Q: What does GGA-PBEsol give for a neutral Au vacancy in Ta4AuSiC2 (P-6m2) (32-atom supercell, referenced to the pure elements)?
A: The defect formation energy is 2.45 eV.

Q: What does LDA give for a (10-10)-oriented surface of U-Cu-Ga compound UCuGa (P6_3/mmc) (7.9 Å thick film)?
A: The surface energy is 1.78 J/m².

Q: What does GW (G₀W₀@r2SCAN) give for neutral antisite Ga on the Al sublattice (site 2 of 2) in ordered In0.25Ga0.25Al0.5Sb (Amm2) (periodic cell with 32 atoms)?
A: The calculated widest gap near the Fermi level is 1.123 eV and the calculated gap between filled and empty levels is 1.123 eV.

Q: What does MS-B86bl give for a neutral Rh-on-Co antisite in RhCoAl2 (Fm-3m) (32-atom cell, from the pure elements)?
A: The defect formation energy is -1.09 eV.

Task: estimate the r2SCAN+D3(BJ) result for HfTiPt2Se6Te2 (P1).
Answer: density 7.653 g/cm³, mean distance to the nearest neighbour 2.532 Å, lattice constant a 7.228 Å, lattice constant b 7.229 Å, lattice constant c 7.298 Å and mean distance from Ti to its 8 nearest neighbours 2.779 Å

Task: estimate the GGA-PBEsol result for a neutral N vacancy in MgRh2NiN (magnesium rhodium nickel nitride) (P4/mmm) (30-atom supercell, referenced to the pure elements).
Answer: defect formation energy -0.02 eV

Task: estimate the PBEsol+SOC result for Fe substituting for Co in Ru2CoAl3 (I4/mmm) (25% Fe) (remark: doubtful).
Answer: density of states within about 0.4 eV of the Fermi level 0.655 states/eV per atom

Task: estimate the r²SCAN result for a (11-20)-oriented surface of Ba-Pt-Bi compound BaPtBi (P6_3/mmc) (4.7 Å thick film).
Answer: surface energy 0.48 J/m²

Task: estimate the MACE-MPA-0 (machine-learned potential) result for a Sn-for-Al substitution in Mo-Co-Al compound Mo3Co3Al2 (R32) (1 out of 8).
Answer: substitution energy 0.83 eV

Task: estimate the HSE06 result for a neutral Ca vacancy in Ra2CaPtO6 (radium calcium platinum oxide) (Fm-3m) (periodic cell with 40 atoms).
Answer: density of states within about 0.4 eV of the Fermi level 0.565 states/eV per atom

Task: estimate the r2SCAN+SOC result for a (100)-oriented surface of Ta-W compound TaW4 (I4/m) (17.8 Å thick film) (remark: doubtful: it includes the strain energy of another functional's geometry).
Answer: surface energy 3.89 J/m²

Task: estimate the r2SCAN+D4 result for La8P4Se3 (C2/m).
Answer: density of states within about 0.4 eV of the Fermi level 0.553 states/eV per atom